r2SCAN run on ordered Cd₀.₅Zn₀.₅Te (No. 122) finished: bulk modulus = 45 GPa
WC run on trinickel silicide (Ni₃Si) (No. 221), Rh(Ni), 1/24 substitution (remark: doubtful: it includes the strain energy of another functional's geometry) finished: substitution energy = 0.30 eV
r2SCAN+D3(BJ)-ATM run on Ag₂Cu₄BiAsSe₈ (No. 38) finished: volume = 23.6 Å³/atom
HSE06 run on Na₃InCl₆ (No. 146) finished: lattice constant a = 6.909 Å, lattice constant c = 18.46 Å